Simulation summary

low-density non-crystalline InGaZnO₄ (mass density 5.53 g/cm³), Zn atom (bonded to 4 O; 2.44 Å from the defect) at interstitial H (charge +1; as a hydroxyl; nearest metals Zn at 2.4 Å, Zn at 2.5 Å, Zn at 2.7 Å, In at 3.1 Å and Ga at 3.4 Å)
functional: DFT (r2SCAN)
remark: not checked against measurements; a learned potential made the glass; includes a lasting rearrangement of the glass; without the cell's charged background, about 0.2 eV higher per unit of positive charge; with the core hole its sign may differ
initial-state ΔBE(Zn 1s) vs. the Zn mean in the defect-free film: 0.08 eV
initial-state Zn 1s core-level binding energy shift relative to the same atom in the defect-free structure: 0.09 eV